{"formula": "AgCuGeS4Zn", "sg": "I-4", "xc": "LDA", "softest optical mode frequency at q = 0 (negative if unstable) [cm⁻¹]": 59.65}
{"formula": "NiTi2V3", "sg": "R-3m", "xc": "PET-OMat-S (machine-learned potential)", "softest optical mode frequency at q = 0 (negative if unstable) [cm⁻¹]": 142.4}
{"formula": "KRbSe", "sg": "F-43m", "xc": "SevenNet-0 (machine-learned potential)", "softest optical mode frequency at q = 0 (negative if unstable) [cm⁻¹]": 77.86}
{"formula": "Nb6WZn", "sg": "I4/mmm", "xc": "PET-OMat-S (machine-learned potential)", "softest optical mode frequency at q = 0 (negative if unstable) [cm⁻¹]": 81.44}
{"formula": "S5Sn3Te", "sg": "P31m", "xc": "r²SCAN+rVV10", "softest optical mode frequency at q = 0 (negative if unstable) [cm⁻¹]": 66.61}
{"formula": "LiYTe2", "sg": "P-3m1", "xc": "PBEsol", "softest optical mode frequency at q = 0 (negative if unstable) [cm⁻¹]": 93.28, "average high-frequency dielectric constant": 10.00, "κl,avg (300 K) [W/(m·K)]": 2.637, "lattice contribution to the thermal conductivity normal to the c axis at room temperature [W/(m·K)]": 3.152, "c-axis lattice thermal conductivity at room temperature [W/(m·K)]": 1.609, "average lattice thermal conductivity of the isotopically pure crystal at room temperature [W/(m·K)]": 2.672}
{"formula": "In4P3As", "sg": "P3m1", "xc": "r2SCAN", "softest optical mode frequency at q = 0 (negative if unstable) [cm⁻¹]": 40.47}
{"formula": "Zn7Se2Te5", "sg": "R3m", "xc": "PBEsol", "softest optical mode frequency at q = 0 (negative if unstable) [cm⁻¹]": 24.41}